Simulation summary

WIr2 (space group C2/m, No. 12)
functional: PET-OMat-S (machine-learned potential)
heat of formation: -0.2 eV atom⁻¹

ZnPbHg6S8 (space group Pm, No. 6)
functional: DFT (PBEsol)
heat of formation: -0.2 eV atom⁻¹